IrO$_2$/AlN/IrO$_2$ stack in short circuit ((0001)-oriented wurtzite film, O-terminated (101) electrodes), 8 cation planes thick, rutile IrO2 strained to fit the film, single domain, polarized from bottom to top, with one N vacancy in the outermost layer at the top interface, one per 50 Å², neutral cell, planes counted from the interface that the polarization points away from by r2SCAN+rVV10 (remark: not checked against measurements; an electrode reconstructed) => plane-resolved DOS at E = E$_F$ in cation plane no. 1 0.0080 per eV per cation, plane-resolved DOS at E = E$_F$ in cation plane no. 2 0.00053 per eV per cation, plane-resolved DOS at E = E$_F$ in cation plane no. 3 6.8e-05 per eV per cation, plane-resolved DOS at E = E$_F$ in cation plane no. 4 2.2e-05 per eV per cation, plane-resolved DOS at E = E$_F$ in cation plane no. 5 7.7e-05 per eV per cation, plane-resolved DOS at E = E$_F$ in cation plane no. 6 0.00075 per eV per cation
short-circuited Pt(001)/BaTiO$_3$(001)/Pt(001) capacitor with a tetragonal P4mm film, 17 cation planes (TiO$_2$ termination), fcc Pt in-plane strained to match the film, abrupt single-domain, top-side terminal cations entirely replaced by Sn, P away from the bottom interface, planes counted from that bottom interface by r2SCAN+rVV10 (remark: not checked against measurements) => plane-resolved DOS at E = E$_F$ in cation plane no. 1 0.11 per eV per cation, plane-resolved DOS at E = E$_F$ in cation plane no. 2 0.0076 per eV per cation, plane-resolved DOS at E = E$_F$ in cation plane no. 3 0.0047 per eV per cation, plane-resolved DOS at E = E$_F$ in cation plane no. 4 0.00013 per eV per cation, plane-resolved DOS at E = E$_F$ in cation plane no. 5 0.00013 per eV per cation, plane-resolved DOS at E = E$_F$ in cation plane no. 6 2.4e-06 per eV per cation
wurtzite-phase Al$_{0.75}$Y$_{0.25}$N (0001) layer between two grounded Co (0001) contacts, 8 cation planes thick, ordered alloy with zigzag chains of the rarer cation, hcp Co strained to fit the film, abrupt single-domain model, planes counted from the interface that the polarization points away from by r2SCAN+rVV10 (remark: not checked against measurements) => plane-resolved DOS at E = E$_F$ in cation plane no. 1 0.021 per eV per cation, plane-resolved DOS at E = E$_F$ in cation plane no. 2 0.0034 per eV per cation, plane-resolved DOS at E = E$_F$ in cation plane no. 3 0.00033 per eV per cation, plane-resolved DOS at E = E$_F$ in cation plane no. 4 9.2e-05 per eV per cation, plane-resolved DOS at E = E$_F$ in cation plane no. 5 0.00022 per eV per cation, plane-resolved DOS at E = E$_F$ in cation plane no. 6 0.0011 per eV per cation
shorted capacitor of polar (Pca21) Hf0.5Zr0.5O2 (001) on Ti-ended TiN(111) and under Ta-ended TaN(111), 8 cation planes thick, ordered alloy, rock-salt TiN and rock-salt TaN strained to fit the film, abrupt single-domain model, polarization counted from cubic fluorite, polarized toward the top interface, planes counted from the interface that the polarization points away from by r2SCAN+rVV10 (remark: not checked against measurements) => plane-resolved DOS at E = E$_F$ in cation plane no. 1 0.19 per eV per cation, plane-resolved DOS at E = E$_F$ in cation plane no. 2 0.0083 per eV per cation, plane-resolved DOS at E = E$_F$ in cation plane no. 3 0.00088 per eV per cation, plane-resolved DOS at E = E$_F$ in cation plane no. 4 7.2e-05 per eV per cation, plane-resolved DOS at E = E$_F$ in cation plane no. 5 5.5e-05 per eV per cation, plane-resolved DOS at E = E$_F$ in cation plane no. 6 0.00072 per eV per cation
short-circuited IrO$_2$(100)/Pca2_1-ZrO$_2$(001)/IrO$_2$(100) heterostructure with each electrode terminated by its O plane, 8 cation planes thick, rutile IrO2 strained to fit the film, single domain, polarization counted from cubic fluorite, polarized from bottom to top, with one O moved from the film's outermost layer into the electrode at the top interface, one per 80 Å², neutral cell, planes counted from the interface that the polarization points away from by r2SCAN+rVV10 (remark: not checked against measurements; an electrode reconstructed; the film didn't stay uniform, so its phase and any polarization are only the starting ones) => plane-resolved DOS at E = E$_F$ in cation plane no. 1 0.033 per eV per cation, plane-resolved DOS at E = E$_F$ in cation plane no. 2 0.0021 per eV per cation, plane-resolved DOS at E = E$_F$ in cation plane no. 3 0.00017 per eV per cation, plane-resolved DOS at E = E$_F$ in cation plane no. 4 1.5e-05 per eV per cation, plane-resolved DOS at E = E$_F$ in cation plane no. 5 1.3e-05 per eV per cation, plane-resolved DOS at E = E$_F$ in cation plane no. 6 0.00014 per eV per cation
short-circuited TiN(111)/Pca2_1-Hf$_{0.5}$Zr$_{0.5}$O$_2$(001)/TiN(111) heterostructure with each electrode terminated by its Ti plane, 8 cation planes thick, ordered alloy, rock-salt TiN strained to fit the film, single domain, polarization counted from cubic fluorite, with Ge in place of all the outermost cations at its top interface, polarized away from the top interface, planes counted from the interface that the polarization points away from by r2SCAN+rVV10 (remark: not checked against measurements; an interface reacted; the film became distorted at an interface) => plane-resolved DOS at E = E$_F$ in cation plane no. 1 0.042 per eV per cation, plane-resolved DOS at E = E$_F$ in cation plane no. 2 0.0054 per eV per cation, plane-resolved DOS at E = E$_F$ in cation plane no. 3 0.00056 per eV per cation, plane-resolved DOS at E = E$_F$ in cation plane no. 4 5.6e-05 per eV per cation, plane-resolved DOS at E = E$_F$ in cation plane no. 5 0.00028 per eV per cation, plane-resolved DOS at E = E$_F$ in cation plane no. 6 0.0053 per eV per cation
a shorted capacitor of polar (Pca21) Hf0.5Zr0.5O2 (001) between Mo(110) electrodes, 8 cation planes thick, ordered alloy, bcc Mo strained to fit the film, abrupt single-domain model, polarization counted from cubic fluorite, polarized from bottom to top, with one added O atom between cation planes 3 and 4 from the bottom, one per 79 Å², neutral cell, planes counted from the interface that the polarization points away from by r2SCAN+rVV10 (remark: not checked against measurements) => plane-resolved DOS at E = E$_F$ in cation plane no. 1 0.098 per eV per cation, plane-resolved DOS at E = E$_F$ in cation plane no. 2 0.0059 per eV per cation, plane-resolved DOS at E = E$_F$ in cation plane no. 3 0.00032 per eV per cation, plane-resolved DOS at E = E$_F$ in cation plane no. 4 2.7e-05 per eV per cation, plane-resolved DOS at E = E$_F$ in cation plane no. 5 5.6e-05 per eV per cation, plane-resolved DOS at E = E$_F$ in cation plane no. 6 0.00070 per eV per cation
wurtzite Al$_{0.67}$Sc$_{0.33}$N(0001) thin-film capacitor with its top and bottom Mo(110) electrodes shorted together, 8 cation planes thick, ordered alloy with zigzag chains of the rarer cation, bcc Mo strained to fit the film, abrupt single-domain model, with 1/3 N removed and 1/3 O added for each outermost cation at its top interface, polarized away from the top interface, planes counted from the interface that the polarization points away from by r2SCAN+rVV10 (remark: not checked against measurements) => plane-resolved DOS at E = E$_F$ in cation plane no. 1 0.053 per eV per cation, plane-resolved DOS at E = E$_F$ in cation plane no. 2 0.0040 per eV per cation, plane-resolved DOS at E = E$_F$ in cation plane no. 3 0.00059 per eV per cation, plane-resolved DOS at E = E$_F$ in cation plane no. 4 0.00011 per eV per cation, plane-resolved DOS at E = E$_F$ in cation plane no. 5 0.00025 per eV per cation, plane-resolved DOS at E = E$_F$ in cation plane no. 6 0.0013 per eV per cation
short-circuited metal-ferroelectric-metal capacitor with (001)-oriented Pca21 ZrO$_2$ and IrAl(110) electrodes, 8 cation planes thick, CsCl-type IrAl strained to fit the film, abrupt single-domain model, polarization counted from cubic fluorite, polarized from bottom to top, with one O moved from the film's outermost layer into the electrode at the bottom interface, one per 80 Å², neutral cell, planes counted from the interface that the polarization points away from by r2SCAN+rVV10 (remark: not checked against measurements; an electrode reconstructed) => plane-resolved DOS at E = E$_F$ in cation plane no. 1 0.072 per eV per cation, plane-resolved DOS at E = E$_F$ in cation plane no. 2 0.0028 per eV per cation, plane-resolved DOS at E = E$_F$ in cation plane no. 3 0.00022 per eV per cation, plane-resolved DOS at E = E$_F$ in cation plane no. 4 1.7e-05 per eV per cation, plane-resolved DOS at E = E$_F$ in cation plane no. 5 1.7e-05 per eV per cation, plane-resolved DOS at E = E$_F$ in cation plane no. 6 0.00021 per eV per cation
a shorted capacitor of polar (Pca21) Hf0.5Zr0.5O2 (001) between Ta-ended TaN(111) electrodes, 8 cation planes thick, ordered alloy, rock-salt TaN strained to fit the film, abrupt single-domain model, polarization counted from cubic fluorite, with 1 O added for each outermost cation at its top interface, polarized away from the top interface, planes counted from the interface that the polarization points away from by r2SCAN+rVV10 (remark: not checked against measurements) => plane-resolved DOS at E = E$_F$ in cation plane no. 1 0.022 per eV per cation, plane-resolved DOS at E = E$_F$ in cation plane no. 2 0.0012 per eV per cation, plane-resolved DOS at E = E$_F$ in cation plane no. 3 0.00010 per eV per cation, plane-resolved DOS at E = E$_F$ in cation plane no. 4 1.2e-05 per eV per cation, plane-resolved DOS at E = E$_F$ in cation plane no. 5 5.7e-05 per eV per cation, plane-resolved DOS at E = E$_F$ in cation plane no. 6 0.00075 per eV per cation
short-circuited TaN(111)/ZrO$_2$(001)/TaN(111) capacitor with Ta-terminated electrodes and monoclinic P21/c ZrO$_2$, 8 cation planes thick, clamped to the polar phase's lattice, twofold axis a along the polar phase's long axis, rock-salt TaN strained to fit the film, abrupt single-domain model, planes counted from an interface, mean of both sides by r2SCAN+rVV10 (remark: not checked against measurements) => plane-resolved DOS at E = E$_F$ in cation plane no. 1 0.15 per eV per cation, plane-resolved DOS at E = E$_F$ in cation plane no. 2 0.010 per eV per cation, plane-resolved DOS at E = E$_F$ in cation plane no. 3 0.00098 per eV per cation, plane-resolved DOS at E = E$_F$ in cation plane no. 4 0.00011 per eV per cation
IrAl/Zn$_{0.67}$Mg$_{0.33}$O/IrAl stack in short circuit ((0001)-oriented wurtzite film, Al-terminated (001) electrodes), 8 cation planes thick, ordered alloy with zigzag chains of the rarer cation, CsCl-type IrAl strained to fit the film, single domain, planes counted from the interface that the polarization points away from by r2SCAN+rVV10 (remark: not checked against measurements; the electrode is strained by up to 6.2%; an interface reacted) => plane-resolved DOS at E = E$_F$ in cation plane no. 1 0.0091 per eV per cation, plane-resolved DOS at E = E$_F$ in cation plane no. 2 0.0046 per eV per cation, plane-resolved DOS at E = E$_F$ in cation plane no. 3 0.0039 per eV per cation, plane-resolved DOS at E = E$_F$ in cation plane no. 4 0.0027 per eV per cation, plane-resolved DOS at E = E$_F$ in cation plane no. 5 0.0016 per eV per cation, plane-resolved DOS at E = E$_F$ in cation plane no. 6 0.0018 per eV per cation
shorted capacitor of wurtzite Al0.67Sc0.33N (0001) on Pt(111) and under W-ended WN(0001), 8 cation planes thick, ordered alloy with zigzag chains of the rarer cation, fcc Pt and NiAs-type WN strained to fit the film, abrupt single-domain model, polarized away from the top interface, planes counted from the interface that the polarization points away from by r2SCAN+rVV10 (remark: not checked against measurements) => plane-resolved DOS at E = E$_F$ in cation plane no. 1 0.046 per eV per cation, plane-resolved DOS at E = E$_F$ in cation plane no. 2 0.0048 per eV per cation, plane-resolved DOS at E = E$_F$ in cation plane no. 3 0.00056 per eV per cation, plane-resolved DOS at E = E$_F$ in cation plane no. 4 6.4e-05 per eV per cation, plane-resolved DOS at E = E$_F$ in cation plane no. 5 0.00026 per eV per cation, plane-resolved DOS at E = E$_F$ in cation plane no. 6 0.00055 per eV per cation
a shorted capacitor of polar (Pca21) Hf0.5Zr0.5O2 (111) between Ru(0001) electrodes, 6 cation planes thick, ordered alloy, hcp Ru strained to fit the film, abrupt single-domain model, polarization counted from cubic fluorite, with Ta in place of the metal of the electrode's first plane at its top interface, polarized away from the top interface, planes counted from the interface that the polarization points away from by r2SCAN+rVV10 (remark: not checked against measurements; an electrode reconstructed) => plane-resolved DOS at E = E$_F$ in cation plane no. 1 0.097 per eV per cation, plane-resolved DOS at E = E$_F$ in cation plane no. 2 0.0049 per eV per cation, plane-resolved DOS at E = E$_F$ in cation plane no. 3 0.00026 per eV per cation, plane-resolved DOS at E = E$_F$ in cation plane no. 4 0.00041 per eV per cation, plane-resolved DOS at E = E$_F$ in cation plane no. 5 0.0069 per eV per cation, plane-resolved DOS at E = E$_F$ in cation plane no. 6 0.14 per eV per cation
short-circuited TiN(111)/Pca2_1-HfO$_2$(001)/TiN(111) heterostructure with each electrode terminated by its Ti plane, 8 cation planes thick, rock-salt TiN strained to fit the film, abrupt single-domain model, polarization counted from cubic fluorite, with 1/2 F added for each outermost cation at its top interface, polarized toward the top interface, planes counted from the interface that the polarization points away from by r2SCAN+rVV10 (remark: not checked against measurements) => plane-resolved DOS at E = E$_F$ in cation plane no. 1 0.26 per eV per cation, plane-resolved DOS at E = E$_F$ in cation plane no. 2 0.012 per eV per cation, plane-resolved DOS at E = E$_F$ in cation plane no. 3 0.0016 per eV per cation, plane-resolved DOS at E = E$_F$ in cation plane no. 4 0.00015 per eV per cation, plane-resolved DOS at E = E$_F$ in cation plane no. 5 0.00014 per eV per cation, plane-resolved DOS at E = E$_F$ in cation plane no. 6 0.0015 per eV per cation
short-circuited Ag(001)/PbTiO$_3$(001)/Ag(001) capacitor with a tetragonal P4mm film, 16 cation planes, TiO$_2$-terminated bottom and PbO-terminated top, fcc Ag electrodes strained to the film, abrupt single-domain model, P up after spontaneous switching from P down, planes numbered from the bottom interface by r2SCAN+rVV10 (remark: not checked against measurements; the electrode is strained by up to 5.0%) => plane-resolved DOS at E = E$_F$ in cation plane no. 1 0.017 per eV per cation, plane-resolved DOS at E = E$_F$ in cation plane no. 2 0.0044 per eV per cation, plane-resolved DOS at E = E$_F$ in cation plane no. 3 0.0014 per eV per cation, plane-resolved DOS at E = E$_F$ in cation plane no. 4 0.00030 per eV per cation, plane-resolved DOS at E = E$_F$ in cation plane no. 5 8.3e-05 per eV per cation, plane-resolved DOS at E = E$_F$ in cation plane no. 6 2.7e-05 per eV per cation
shorted metal-ferroelectric-metal structure of Pca2_1 HfO$_2$(001) with Mo(110) as top and bottom electrodes, film thickness 10 cation planes, bcc Mo matched to the film, single-domain model with abrupt interfaces, polarization counted from cubic fluorite, first plane at the interface that P points away from by r2SCAN+rVV10 (remark: not checked against measurements) => plane-resolved DOS at E = E$_F$ in cation plane no. 1 0.099 per eV per cation, plane-resolved DOS at E = E$_F$ in cation plane no. 2 0.0057 per eV per cation, plane-resolved DOS at E = E$_F$ in cation plane no. 3 0.00029 per eV per cation, plane-resolved DOS at E = E$_F$ in cation plane no. 4 1.8e-05 per eV per cation, plane-resolved DOS at E = E$_F$ in cation plane no. 5 1.6e-06 per eV per cation, plane-resolved DOS at E = E$_F$ in cation plane no. 6 3.6e-06 per eV per cation
a shorted capacitor of polar (Pca21) HfO2 (111) between Ru(0001) electrodes, 8 cation planes thick, hcp Ru strained to fit the film, abrupt single-domain model, polarization counted from cubic fluorite, planes counted from the interface that the polarization points away from by r2SCAN+rVV10 (remark: not checked against measurements) => plane-resolved DOS at E = E$_F$ in cation plane no. 1 0.11 per eV per cation, plane-resolved DOS at E = E$_F$ in cation plane no. 2 0.0054 per eV per cation, plane-resolved DOS at E = E$_F$ in cation plane no. 3 0.00026 per eV per cation, plane-resolved DOS at E = E$_F$ in cation plane no. 4 1.9e-05 per eV per cation, plane-resolved DOS at E = E$_F$ in cation plane no. 5 1.5e-05 per eV per cation, plane-resolved DOS at E = E$_F$ in cation plane no. 6 0.00030 per eV per cation